Calculated properties

Formula, Theory, Density of states within about 0.2 eV of the Fermi energy [states/eV per atom], Average Fermi velocity [10⁵ m/s], Hill shear modulus [GPa], E_Hill [GPa], c11 [GPa], c12 [GPa], lab value
CaF2-type cobalt disilicide, DFT (r2SCAN), 0.322, 7.920, 78.04, 207.1, 270.2, 164.1, "Young's modulus = 160 GPa, C11 = 225 GPa (single crystal, 298 K, ultrasonic), C12 = 138 GPa (single crystal, 298 K, ultrasonic)"